{"compound": "tetragonal K7O2BrCl2", "space_group": "I4/mmm, No. 139", "method": "r²SCAN+rVV10", "hole mass (in the ab plane) [m_e]": 1.2}
{"compound": "Li3Pm2TmSe6", "space_group": "C2/m", "method": "DFT (r2SCAN)", "electron mass (along b) [m_e]": 0.42, "electron mass (along a) [m_e]": 0.42, "electron mass (normal to the ab plane) [m_e]": 0.53}
{"compound": "monoclinic HfZr6In5", "space_group": "P2/m, No. 10", "method": "DFT (r2SCAN)", "field gradient Vzz (Hf) [×10²¹ V/m²]": 6.35, "field gradient's asymmetry (Hf)": 0.66, "quadrupole coupling size (Hf) [MHz]": 518, "highest NQR line (Hf) [MHz]": 106}
{"compound": "orthorhombic RbLiNpO3", "space_group": "Cmcm, No. 63", "method": "r²SCAN+U", "mean Bader charge (Rb) [e]": 0.84, "mean Bader charge (Li) [e]": 0.87, "mean Bader charge (Np) [e]": 2.41, "mean Bader charge (O) [e]": -1.38}
{"compound": "TaVMn", "space_group": "Imma", "method": "DFT (r2SCAN)", "nearest neighbours (V–Mn) [Å]": 2.46, "nearest neighbours (Ta–Mn) [Å]": 2.86}
{"compound": "tetragonal TiV2Au", "space_group": "P42/mmc, No. 131", "method": "DFT (r2SCAN)", "colour CIELAB (L*)": 82, "colour CIELAB (a*)": -1, "colour CIELAB (b*)": 4, "colour CIELAB (C*)": 4}
{"compound": "LiMnTeO6", "space_group": "P312", "method": "DFT (r2SCAN)", "mean spins with what they induce (Mn) [μB]": 1.99}
{"compound": "orthorhombic Au2InBi", "space_group": "Pmmn, No. 59", "method": "DFT (r2SCAN)", "quadrupole coupling size (Bi) [MHz]": 139, "highest NQR line (Bi) [MHz]": 23.1}
{"compound": "monoclinic NaTl2InBr4", "space_group": "P2/m, No. 10", "method": "r²SCAN+rVV10", "electron density of states mass [m_e]": 0.46, "effective density of conduction states at 300 K [per cm³]": 7.8e+18, "distance to the next conduction band [eV]": 0.00, "hole mass [m_e]": 0.34, "hole density of states mass [m_e]": 0.34, "effective density of valence states at 300 K [per cm³]": 4.9e+18}
{"compound": "triclinic K2CuCr2O8·2H2O", "space_group": "P-1, No. 2", "method": "r²SCAN+U", "mean spins with what they induce (Cu) [μB]": 1}
{"compound": "TiMo2Se2S4", "space_group": "P3m1", "method": "hybrid DFT (HSE06)", "calculated band gap [eV]": 0.38}
{"compound": "monoclinic CsCuPo", "space_group": "C2/m, No. 12", "method": "r²SCAN+rVV10", "electron effective mass [m_e]": 0.17}
{"compound": "rhombohedral CsAg2BiCl6", "space_group": "R3, No. 146", "method": "r²SCAN+rVV10 shifted to the HSE06 gap", "refractive index at 589 nm (across c)": 2.00, "refractive index at 589 nm (along c)": 1.99}
{"compound": "cubic Zn3BeTe4", "space_group": "P-43m, No. 215", "method": "r²SCAN+rVV10", "bulk over shear modulus": 1.90, "longitudinal sound speed [km/s]": 4.06, "transverse sound speed [km/s]": 2.26, "mean sound speed [km/s]": 2.51, "Debye temperature [K]": 251, "minimum lattice thermal conductivity [W/(m K)]": 0.54}
{"compound": "K4GaCl5", "space_group": "I4/m", "method": "r²SCAN+rVV10", "nearest neighbours (Ga–Cl) [Å]": 3.04, "nearest neighbours (K–Cl) [Å]": 3.08}
{"compound": "Rb2NpI4Cl2", "space_group": "C2/m", "method": "r²SCAN+rVV10", "magnetic moment [μB/atom]": 0.00}